First-principles data

Q: What does r2SCAN meta-GGA give for Sr4ZrTi3O12 (P4/mmm)?
A: The effective mass of holes in the a–b plane is 2.1 m_0 and the m_h* (∥ c) is 2.9 m_0.

Task: estimate the r2SCAN meta-GGA result for Cu2PuO2(PO4)2 (C2/m).
Answer: m_h* (∥ c) 2.6 m_0 and hole effective mass along the b axis 3.2 m_0